MgCdSn₂O₄ in No. 65 by EV93 => N(E) within ~0.2 eV of EF 0.164 states/eV per atom
ZrMoCrN₃ in No. 44 by PBEsol => N(E) within ~0.2 eV of EF 0.603 states/eV per atom
Pb₃CdSe₄ in No. 123, -1.5% strain applied along the [110] axis by MS2 => N(E) within ~0.2 eV of EF 0.017 states/eV per atom
C₂CuN₂Se₂ in No. 12 by rVV10 => N(E) within ~0.2 eV of EF 0.391 states/eV per atom, largest local magnetic moment (spin contribution) 0.000 Bohr magnetons
Ti₆RuBi in No. 200, under 6 GPa pressure by PBEsol+SOC (remark: doubtful: the average over energy may be far from the value at the Fermi level itself, and can even change the other way) => N(E) within ~0.2 eV of EF 1.328 states/eV per atom
FePt2Pd in Pmmm by WC => N(E) within ~0.2 eV of EF 0.983 states/eV per atom, mean Fermi velocity ⟨vF⟩ 3.591 10⁵ m/s, spin polarization around the Fermi energy 1.85 %, largest local magnetic moment (spin contribution) 3.059 Bohr magnetons
Hf₃VCo₄ in No. 123, +2% biaxial strain parallel to (001), zero out-of-plane strain by HSE06 => N(E) within ~0.2 eV of EF 0.285 states/eV per atom, spin polarization around the Fermi energy 55.29 %, largest local magnetic moment (spin contribution) 1.699 Bohr magnetons
La2Al2Pb3Ge in P3m1, +1.6% uniaxial strain along [11-20], other dimensions held by HSE06 => N(E) within ~0.2 eV of EF 0.418 states/eV per atom, E_strain 1.976 meV atom⁻¹, uniaxial tensile stress (negative in compression) 1.352 GPa
IrCu7 in P-6m2 by PBEsol => N(E) within ~0.2 eV of EF 0.438 states/eV per atom
δ′-dititanium nitride in No. 141 by LDA => N(E) within ~0.2 eV of EF 0.405 states/eV per atom
VSi₄ in No. 229 by r2SCAN+SOC => N(E) within ~0.2 eV of EF 0.479 states/eV per atom
Sn5C4O in R-3m by HISS => N(E) within ~0.2 eV of EF 0.157 states/eV per atom
NaAc₂FeSe₆ in No. 225 by LDA (VWN) => N(E) within ~0.2 eV of EF 0.826 states/eV per atom, spin polarization around the Fermi energy -43.63 %, largest local magnetic moment (spin contribution) 1.864 Bohr magnetons
Au₄CuZnGa₂ in No. 123, in the unit cell of Rh₄CuZnGa₂ by vdW-DF-cx => N(E) within ~0.2 eV of EF 0.214 states/eV per atom
PbHg₄S₅ in No. 139, under 1 GPa pressure by PBEsol => N(E) within ~0.2 eV of EF 0.315 states/eV per atom
Pt₄Cu₃Al in No. 139 by r2SCAN+rVV10 => N(E) within ~0.2 eV of EF 0.376 states/eV per atom